Calculated properties

| crystal | symmetry | case | functional | remark | result |
|---|---|---|---|---|---|
| CsBa<sub>2</sub>O<sub>6</sub>I | R3 | - | SevenNet-0 (machine-learned potential) | - | elastic constant C44 14.65 GPa; highest zone-centre vibration of the computed cell 651.4 cm⁻¹; Poisson's ratio (Hill average) 0.323; longitudinal speed of sound in a polycrystal 3.764 km/s; transverse speed of sound in a polycrystal 1.923 km/s; elastic Debye temperature 231.7 K |
| Cu<sub>2</sub>GeS<sub>2</sub>Te | Imm2 | -2% uniaxial strain parallel to [010] | DFT (PBEsol) | - | lowest optical phonon at the zone centre (negative if imaginary) 66.89 cm⁻¹ |
| Mg<sub>7</sub>S<sub>2</sub>Se<sub>3</sub>Te<sub>2</sub> | R3m | +2% (0001) biaxial strain | DFT (r2SCAN) | - | lowest optical phonon at the zone centre (negative if imaginary) 26.55 cm⁻¹ |
| Ta2MoIr | P4/mmm | on the lattice of Ta2MoCo | optB88-vdW | - | density of states within about 0.2 eV of the Fermi level 0.609 states/eV per atom; mean Fermi velocity 4.883 10⁵ m/s |
| BaMg<sub>2</sub>N<sub>2</sub> | P-3m1 | - | LAK | - | volume 15.9 Å³/atom |
| Ta2WNb3 | Amm2 | - | hybrid DFT (HSE06) | doubtful: it includes the strain energy of another functional's geometry | formation energy -0.01 eV/atom |
| ZnGa<sub>4</sub>As<sub>4</sub>S | R3m | - | r²SCAN+rVV10 | - | hole mass (harmonic mean over directions) 0.168 m_e |
| Pb<sub>2</sub>AlNbO<sub>6</sub> | Fm-3m | strained +3.6% in shear between [001] and [110] | DFT (PBEsol) | - | energy relative to the unstrained cell 5.210 meV/atom; shear stress 3.873 GPa |